First-principles data

crystal	symmetry	method	excess enthalpy over a mechanical mixture of Cmmm Co₅Pt₃ and Cmmm Co₅Ni₃ [meV per atom]
Co5NiPt2	Amm2	MACE-MPA-0 (machine-learned potential)	4.207